DFT results

Compound	Space group	Case	Functional	Remark	Result
clean Ru(0001) surface	-	band of the rock of CH3 bonded to N (mixed with the antisymmetric N-C stretch of CH3 bonded to N; the 2nd highest in wavenumber of 4 such; 13 modes per cell) at the reacting site after the step Ta(NMe2)5 → Ta(NMe2)4* + NMe2*, cell area 1.0 nm²	r2SCAN+rVV10	such values missed their lab check in r2SCAN+rVV10; the product may have lower forms	intensity-weighted band center in the harmonic approximation 1103 cm⁻¹; harmonic wavenumber after deuteration (H → D) 878 cm⁻¹
β-Si$_{3}$N$_{4}$(0001) (NH$_{2}$: 6.0 nm⁻², NH: 6.0 nm⁻²)	-	band of the rock of CH3 bonded to C (mixed with the rock of CH2 bonded to C and N; the lower in wavenumber of 2 such; one mode per cell) at the reacting site before the step N-Hf(NH2)(NEtMe)2* + NH3 → N-Hf(NH2)2(NEtMe)* + HNEtMe (earlier: Hf(NEtMe)4 binds at N-H and loses NEtMe as HNEtMe, then NH3 replaces the grafted group's NEtMe with NH2, releasing HNEtMe), cell area 1.5 nm²	DFT-PBEsol	such values missed their lab check in r2SCAN+rVV10	ν̃_harm 764 cm⁻¹
OH-terminated α-cristobalite SiO$_{2}$(101) with 4.9 single Si-OH groups per nm²	-	band of the O-H stretch of weakly hydrogen-bonded OH bonded to Si (one mode per cell) at the reacting site after the step O-H* + SiMe3(NEt2) → O-SiMe2(NEt2)* + CH4, cell area 1.6 nm²	r2SCAN+rVV10	such values missed their lab check in r2SCAN+rVV10; the product may have lower forms	ν̃_harm 3712 cm⁻¹; harmonic wavenumber after deuteration (H → D) 2703 cm⁻¹
4H-SiC	P63mc	Sc on Si's site next to interstitial O, 4H polytype, charge -1, Cs symmetry, local vibrational mode: the 2nd highest of 3, mostly of atoms other than the defect's O	RPBE at r2SCAN's lattice	may lie within the host's longitudinal optical band	ν$_{harm}$ 992 cm⁻¹
Mo(110) with 0.5 ML O in threefold hollows, (2×1)	-	band of the symmetric Mo-N stretch of NH2 bonded to two Mo (one mode per cell) at the reacting site after the step NH3 → NH2* + H* (NH3 dissociates at a bond to H), cell area 1.1 nm²	r2SCAN+rVV10	such values missed their lab check in r2SCAN+rVV10; the product may have lower forms	ν̃_harm 517 cm⁻¹; harmonic wavenumber after deuteration (H → D) 489 cm⁻¹
amorphous InGaZnO4 with 6.9 OH per nm²	-	band of the O-H stretch of hydrogen-bonded OH bonded to Ga (one mode per cell) at the reacting site after the step O-SnMe3* + H2O → O-SnMe2(OH)* + CH4 (earlier: SnMe4 binds at O-H and loses Me as CH4), 1.2 nm² cell	rev-vdW-DF2	such values missed their lab check in r2SCAN+rVV10; one small patch, and a learned potential made the glass; the product may have lower forms	ν̃_harm 3306 cm⁻¹
polar orthorhombic hafnium oxide	Pca2$_{1}$	nearest-neighbor Ta$_{Hf}$–H$_{i}$ pair, charge -3, C1 symmetry, local vibrational mode: the 3rd highest of 3	HSE06 at r2SCAN's lattice	its lab check passed, but had no case like this; may lie within the host's longitudinal optical band	ν$_{harm}$ 806 cm⁻¹
hydroxylated α-Al$_{2}$O$_{3}$(0001) slab bearing 15.3 bridging OH per square nanometer of surface	-	band of the bend of CH bonded to two C and Ru (mixed with the C-C stretch of CH bonded to two C and Ru; umbrella of CH3 bonded to C; the highest in wavenumber of 5 such; 2 modes per cell) at the reacting site after the step O-H* + Ru(EtCp)2 → O-Ru(EtCp)* + EtCpH, cell area 1.4 nm²	r2SCAN+rVV10	such values missed their lab check in r2SCAN+rVV10; the product may have lower forms	intensity-weighted band center in the harmonic approximation 1386 cm⁻¹